DFT results

1. SbAlO3 (P4mm), at 0.5 GPa: rev-vdW-DF2 volumetric change -0.469 %